Q: What does the study of a defect (r2SCAN, against HSE06's band edges) give for an interstitial H atom in Ca3GeO (space group Pnma, no. 62)?
A: The defect's formation energy in mid-gap, under the growth that favours it is 1.25 eV.

Q: What does the study of a defect (r2SCAN+rVV10, against HSE06's band edges) give for an interstitial H atom in TiSe3 (space group P21/m, no. 11)?
A: The defect's formation energy in mid-gap, under the growth that favours it is 1.64 eV.